DFT results

Within LAK on r2SCAN geometries, an O atom (bonded to 3 In and 1 Zn; 2.68 Å from the defect) at an O vacancy holding one H (charge -1; as H on metal; the missing O was bonded to 3 In; nearest metals In at 2.0 Å, In at 2.1 Å, In at 2.3 Å, In at 3.1 Å and In at 3.3 Å) in a-In–Ga–Zn–O with cation ratio In:Ga:Zn = 4:1:1 (remark: such values missed their lab check; a learned potential made the glass; metals trap two of the electrons, and in HSE06 such forms are almost never as stable as charge +1; includes a lasting rearrangement of the glass) is found to have a quadrupole coupling C_Q of ¹⁷O of -1.92 MHz.
Within r2SCAN, an O atom (bonded to 1 In and 3 Zn; 3.07 Å from the defect) at an O vacancy (charge +2; the missing O was bonded to 1 In and 2 Zn; nearest metals In at 2.1 Å, Zn at 2.3 Å, Zn at 2.4 Å, Zn at 3.1 Å and Zn at 3.1 Å) in amorphous oxide of In and Zn in the atomic ratio 1:5 (remark: such values missed their lab check; a learned potential made the glass) is found to have a quadrupole coupling C_Q of ¹⁷O of 4.17 MHz and a field-gradient asymmetry η of 0.49.
An O atom (bonded to 4 Ga; 3.91 Å from the defect) at an O vacancy holding two H (charge +2; as one H on metal and a hydroxyl; the missing O was bonded to 2 Ga and 1 Zn; nearest metals Ga at 1.9 Å, Ga at 2.2 Å, Zn at 2.6 Å, Ga at 3.0 Å and Ga at 3.6 Å) in a-In–Ga–Zn–O with cation ratio In:Ga:Zn = 1:4:1 was studied in HSE06 on r2SCAN geometries (remark: such values missed their lab check; a learned potential made the glass), where its quadrupole coupling C_Q of ¹⁷O equals 1.69 MHz.
Within LAK on r2SCAN geometries, an O atom (bonded to 3 Ga; 3.81 Å from the defect) at an O vacancy (charge +2; the missing O was bonded to 3 Ga; nearest metals Ga at 1.6 Å, Ga at 2.0 Å, Ga at 2.1 Å, Ga at 3.6 Å and Ga at 3.6 Å) in amorphous Ga2O3 (remark: such values missed their lab check; a learned potential made the glass; includes a lasting rearrangement of the glass) is found to have a quadrupole coupling C_Q of ¹⁷O of 6.34 MHz.
Within LAK on r2SCAN geometries, an O atom (bonded to 1 In, 1 Ga and 1 Zn; 2.64 Å from the defect) at interstitial H (charge +1; as a hydroxyl; nearest metals Ga at 2.3 Å, Zn at 2.5 Å, In at 2.6 Å, Ga at 3.0 Å and In at 3.2 Å) in amorphous In-Ga-Zn oxide (In:Ga:Zn = 2:3:1) (remark: such values missed their lab check; a learned potential made the glass; the sign means little, as η is near 1) is found to have a quadrupole coupling C_Q of ¹⁷O of 3.69 MHz.
An O atom (bonded to 1 Ga and 3 Zn at 1.92 to 2.16 Å) in amorphous oxide of Ga and Zn in the atomic ratio 2:1 (defect-free quenched configuration #4) was studied in LAK on r2SCAN geometries (remark: such values missed their lab check; a learned potential made the glass; the sign means little, as η is near 1), where its quadrupole coupling C_Q of ¹⁷O equals -1.41 MHz.
Within r2SCAN, an O atom (bonded to 2 Ga and 1 Zn; 3.93 Å from the defect) at an O vacancy holding one H (charge +1; as H on metal; the missing O was bonded to 3 Ga; nearest metals Ga at 1.9 Å, Ga at 2.0 Å, Ga at 2.1 Å, Ga at 3.0 Å and Ga at 3.5 Å) in amorphous oxide of Ga and Zn in the atomic ratio 5:1 (remark: such values missed their lab check; a learned potential made the glass; the sign means little, as η is near 1) is found to have a quadrupole coupling C_Q of ¹⁷O of 4.45 MHz and a field-gradient asymmetry η of 0.99.
Within HSE06 on r2SCAN geometries, an O atom (bonded to 1 In and 2 Ga; 1.74 Å from the defect) at an O vacancy holding two H (charge +2; as one H on metal and a hydroxyl; the missing O was bonded to 3 Ga; nearest metals Ga at 1.9 Å, Ga at 2.0 Å, Ga at 2.4 Å, In at 3.3 Å and Ga at 3.3 Å) in amorphous oxide of In and Ga in the atomic ratio 1:1 (remark: such values missed their lab check; a learned potential made the glass) is found to have a quadrupole coupling C_Q of ¹⁷O of -3.44 MHz.